Simulation summary

Task: estimate the r2SCAN result for an O atom (bonded to 2 In, 1 Ga and 1 Zn; 2.78 Å from the defect) at interstitial H (charge +1; as a hydroxyl; nearest metals Zn at 2.3 Å, In at 2.4 Å, Ga at 2.5 Å, Zn at 2.7 Å and In at 3.0 Å) in amorphous multicomponent oxide with In, Ga and Zn cations in a mole ratio of 4:2:3 (remark: not checked against measurements; a learned potential made the glass; includes a lasting rearrangement of the glass; without the cell's charged background, about 0.2 eV higher per unit of positive charge; with the core hole its sign may differ).
Answer: initial-state O 1s binding-energy shift (relative to its element's mean in the defect-free film) -0.09 eV and initial-state O 1s binding-energy shift (relative to the same atom without the defect) 0.00 eV

Q: What does r2SCAN give for an O atom (bonded to 2 In and 2 Zn; to 2 In and 1 Zn without the defect; 2.42 Å from the defect) at interstitial H (charge -1; as a hydroxyl; nearest metals Zn at 2.4 Å, Zn at 2.4 Å, In at 2.5 Å, Ga at 2.6 Å and In at 2.6 Å) in amorphous InGaZnO4 cooled from the melt at 270 K/ps (remark: not checked against measurements; a learned potential made the glass; metals trap two of the electrons, and in HSE06 such forms are almost never as stable as charge +1; without the cell's charged background, about 0.2 eV higher per unit of positive charge; with the core hole its sign may differ)?
A: The initial-state O 1s binding-energy shift (relative to its element's mean in the defect-free film) is -0.59 eV and the initial-state O 1s binding-energy shift (relative to the same atom without the defect) is -0.17 eV.

Q: What does r2SCAN give for an O atom (bonded to 2 In and 1 Ga; 3.12 Å from the defect) at interstitial H (charge -1; as H on metal; nearest metals Ga at 1.6 Å, Ga at 2.0 Å, Ga at 2.8 Å, In at 3.2 Å and In at 3.2 Å) in amorphous In-Ga mixed oxide with a molar In-to-Ga ratio of 1:1 (remark: not checked against measurements; a learned potential made the glass; usually not the lowest form at this charge; without the cell's charged background, about 0.2 eV higher per unit of positive charge; with the core hole its sign may differ)?
A: The initial-state O 1s binding-energy shift (relative to its element's mean in the defect-free film) is -0.42 eV and the initial-state O 1s binding-energy shift (relative to the same atom without the defect) is 0.03 eV.

Task: estimate the r2SCAN result for an O atom (bonded to 2 In and 3 Zn; 3.76 Å from the defect) at interstitial H (charge +1; as a hydroxyl; nearest metals Zn at 2.4 Å, Zn at 2.5 Å, Zn at 2.5 Å, Zn at 2.6 Å and Zn at 2.7 Å) in amorphous In-Zn mixed oxide with a molar In-to-Zn ratio of 1:5 (remark: not checked against measurements; a learned potential made the glass; includes a lasting rearrangement of the glass; without the cell's charged background, about 0.2 eV higher per unit of positive charge; with the core hole its sign may differ).
Answer: initial-state O 1s binding-energy shift (relative to its element's mean in the defect-free film) -0.08 eV and initial-state O 1s binding-energy shift (relative to the same atom without the defect) 0.06 eV